DFT results

Compound & Symmetry & System & Theory & Softest optical mode frequency at q = 0 (negative if unstable) [cm-1] \\
\hline
C10H20MgO12 & P-1 & at 1 GPa & rVV10 & 64.29 \\